triclinic Cs8Cd8In7TiF48 (space group P-1, No. 2) by r2SCAN meta-GGA -> shear modulus 17 GPa, modulus of elasticity in tension 44 GPa
orthorhombic rubidium tetrathiophosphate (space group Pnma, No. 62) by r²SCAN+rVV10 -> shear modulus 10 GPa, modulus of elasticity in tension 25 GPa
HfSn2 (space group P6222) by r2SCAN meta-GGA -> shear modulus 63 GPa, modulus of elasticity in tension 157 GPa
orthorhombic ordered Mg0.75Zn0.25Se (space group Pmn21, No. 31) by r2SCAN meta-GGA -> shear modulus 19 GPa, modulus of elasticity in tension 52 GPa
orthorhombic Sc2Si (space group Pnma, No. 62) by r2SCAN meta-GGA -> shear modulus 50 GPa, modulus of elasticity in tension 125 GPa
monoclinic AgGa16Sn7O32 (space group Cm, No. 8) by r2SCAN meta-GGA -> shear modulus 28 GPa, modulus of elasticity in tension 73 GPa
BaSrO2 (space group P4/mmm) by r2SCAN meta-GGA -> shear modulus 46 GPa, modulus of elasticity in tension 116 GPa
Sr2As (space group I4/mmm) by r²SCAN+rVV10 -> shear modulus 26 GPa, modulus of elasticity in tension 62 GPa
tetragonal SrSc8In23 (space group P4/mmm, No. 123) by r2SCAN meta-GGA -> shear modulus 24 GPa, modulus of elasticity in tension 64 GPa
orthorhombic BaPd3Sb (space group Imma, No. 74) by r²SCAN+rVV10 -> shear modulus 30 GPa, modulus of elasticity in tension 78 GPa
orthorhombic RaCoO2 (space group Cmcm, No. 63) by r2SCAN meta-GGA -> shear modulus 29 GPa, modulus of elasticity in tension 78 GPa
tetragonal LaCoSb2 (space group P4/nmm, No. 129) by r²SCAN+rVV10 -> shear modulus 39 GPa, modulus of elasticity in tension 100 GPa